- amorphous indium zinc oxide with an atomic In:Zn ratio of 2:1, O atom (neighbours In at 2.12 Å (which has 5 O), In at 2.13 Å (5 O), In at 2.42 Å (5 O), In at 2.49 Å (6 O); 2.44 Å from the defect) at an O vacancy (charge +2; the missing O was bonded to 4 In; nearest metals In at 2.4 Å, In at 2.4 Å, In at 2.7 Å, In at 2.9 Å and Zn at 3.6 Å), 1 eV broadening, energy scale calibrated to ZnO's measured peak: LAK with a full core hole on r2SCAN geometries (remark: such values missed their lab check; a learned potential made the glass) O K-edge XANES onset energy at σ = 0.25 Mb 530.72 eV, O K-edge absorption centroid position in the 528–548 eV window 537.87 eV, X-ray absorption peak energy Ep (O K edge, 1st of 3 peaks) 532.2 eV, O K-edge XAS peak position (peak 2 of 3) 537.6 eV, energy of the 3rd of 3 peaks in the O K-edge XAS spectrum 544.7 eV
- amorphous multicomponent oxide with In, Ga and Zn cations in a mole ratio of 3:2:1, O atom (neighbours Ga at 1.86 Å (which has 4 O), Ga at 2.02 Å (5 O), In at 2.12 Å (6 O), In at 2.18 Å (6 O)), defect-free, quenched sample 5, 1 eV broadening, energy scale calibrated to ZnO's measured peak: r2SCAN with a full core hole (remark: such values missed their lab check; a learned potential made the glass) O K-edge XANES onset energy at σ = 0.25 Mb 532.92 eV, O K-edge absorption centroid position in the 528–548 eV window 538.86 eV, X-ray absorption peak energy Ep (O K edge, 1st of 2 peaks) 534.9 eV, O K-edge XAS peak position (peak 2 of 2) 539.6 eV
- amorphous multicomponent oxide with In, Ga and Zn cations in a mole ratio of 2:1:3, O atom (neighbours Zn at 1.92 Å (which has 4 O), In at 2.10 Å (6 O), In at 2.15 Å (6 O), In at 2.25 Å (6 O)), defect-free, quenched sample 1, rearranged to a lower form, 1 eV broadening, energy scale calibrated to ZnO's measured peak: r2SCAN with half a core hole (remark: such values missed their lab check; a learned potential made the glass) O K-edge XANES onset energy at σ = 0.25 Mb 531.72 eV, O K-edge absorption centroid position in the 528–548 eV window 538.97 eV, X-ray absorption peak energy Ep (O K edge, 1st of 3 peaks) 533.9 eV, O K-edge XAS peak position (peak 2 of 3) 535.8 eV, energy of the 3rd of 3 peaks in the O K-edge XAS spectrum 541.9 eV
- amorphous InGaZnO4 (cooled at 270 K/ps), O atom (of a hydroxyl; neighbours Ga at 1.93 Å (which has 4 O), In at 2.35 Å (6 O); H at 0.975 Å; 0.97 Å from the defect) at interstitial H (charge +1; as a hydroxyl; nearest metals Ga at 2.4 Å, In at 2.6 Å, In at 2.8 Å, Zn at 2.9 Å and Ga at 3.1 Å), 1 eV broadening, energy scale calibrated to ZnO's measured peak: r2SCAN with half a core hole (remark: such values missed their lab check; a learned potential made the glass) O K-edge XANES onset energy at σ = 0.25 Mb 533.82 eV, O K-edge absorption centroid position in the 528–548 eV window 539.43 eV, X-ray absorption peak energy Ep (O K edge, 1st of 2 peaks) 535.9 eV, O K-edge XAS peak position (peak 2 of 2) 545.4 eV